DFT results

crystal & symmetry & case & method & result \\
\hline
Fe14AlSn & Cmmm & -1% biaxial strain in the (010) plane & DFT-PBEsol & longest distance from Al to its first shell of neighbours 2.879 Å; strain normal to the (010) plane 0.635 % \\
orthorhombic MoCr$_{5}$AlGa & Pmm2 & (001)-plane biaxial strain: +1.2% & DFT-r2SCAN & longest distance from Al to its first shell of neighbours 2.637 Å; strain normal to the (001) plane -0.717 % \\